First-principles data

1. anatase titanium dioxide (I4$_1$/amd, No. 141), N atom occupying an O lattice site, q = -1, C2v: PBEsol at r²SCAN's lattice ⟨d(N–Ti)⟩ over 3 Ti neighbors of the defect N 1.890 Å